Computed values

[optB86b-vdW] Ga2SbAs in Cm (remark: doubtful: it includes the strain energy of another functional's geometry): energy of mixing from GaSb and GaAs in the R-3m structure = 6.783 meV/atom